DFT results

Compound & Symmetry & System & Functional & Surface energy [J/m²] \\
\hline
Ta3W & Cmmm & (110) surface, ending in half a plane of TaW over 2 Ta & DFT-r2SCAN & 3.12 \\